First-principles data

DFT-LDA run on zinc-blende SiC(110) slab, H-terminated 9.2 Å slab finished: surface energy relative to the bulk and H2 molecules = -0.234 J/m²
HSE06@PBE run on Zn4S2SeTe (Cm), (010) surface, 8.1 Å film finished: calculated band gap = 3.0 eV
DFT (PBE) run on HfZrO4 (P21/m), (010) surface, 3.6 Å film finished: calculated band gap = 3.6 eV
DFT (PBE) run on Ni3Ga4 (C2/m) finished: density of states within about 0.2 eV of the Fermi level = 0.474 states/eV per atom
AM05 run on NbW2Mo2 (Fmm2), (010) surface, 6.7 Å film (remark: doubtful: it includes the strain energy of another functional's geometry) finished: surface energy = 3.4 J/m2
SCAN run on TaNbN (P31m), point defect As_N (site 1 of 2), 1 out of 9 (remark: doubtful: it includes the strain energy of another functional's geometry) finished: substitution energy = 4.9 eV
r2SCAN+D3(BJ) run on BiSbSe2Te (R3m), sheet, 1 layer finished: mean electron mass = 0.12 m_e
PET-OMAD-S (machine-learned potential) run on MgCdZn2S4 (R3m) finished: shear modulus (Hill average) = 23.13 GPa, Young's modulus (Hill average) = 62.04 GPa, elastic constant C11 = 96.82 GPa, elastic constant C12 = 49.66 GPa, elastic constant C13 = 44.87 GPa, elastic constant C33 = 115.5 GPa
rev-vdW-DF2 run on Ta4Nb4C5P3 (Cm) (remark: doubtful: it includes the strain energy of another functional's geometry) finished: energy of formation = -0.3 eV/atom
DFT (r2SCAN) run on rock-salt PbS, neutral point defect Va_S, 32 atoms per supercell finished: mean outward shift of the defect site's first shell of neighbours = -0.063 Å, largest shift of a host atom = 0.063 Å
DFT (PBEsol) run on LiCd(10-10) slab (R-3m), 6.1 Å thin film finished: surface energy = 0.7 J/m2
DFT (r2SCAN) run on rhombohedral BN, freestanding sheet, 2 monolayers (remark: doubtful) finished: ionization energy = 6.0 eV